Calculated properties

According to rev-vdW-DF2, MoO$_{2}$F$_{2}$* dissociation to MoOF$_{2}$* + O* at the (110) surface of molybdenum (remark: this method missed its lab check; it probably has a faster way to split) has an activation energy from the adsorbed reactant of 0.22 eV and an E$_{TS}$ − E(gas-phase reactant) of -3.84 eV.

At the r²SCAN+rVV10//rev-vdW-DF2 level, the reaction Ru(C2H5)Cp(CO)2* → Ru(C2H5)Cp(CO)* + CO* on Ru(0001) precovered with 3.8 NH per nm² (1.59 nm² cell) (remark: the same calculation in rev-vdW-DF2 missed its lab check on clean surfaces' barriers) shows an activation energy from the adsorbed reactant of 0.35 eV, an E$_{TS}$ − E(gas-phase reactant) of -2.40 eV and a difference in gas-referenced transition-state energy between the covered and clean surfaces (covered − clean) of 0.77 eV.